When an unsupported (111) film with a thickness of 1.15 nm, made of Al (Fm-3m, cubic) (number of atomic layers N = 5) is calculated with PBEsol on rescaled r2SCAN geometries, the electronic density of states at the Fermi energy, N(E_F) is 0.434 states/(eV atom).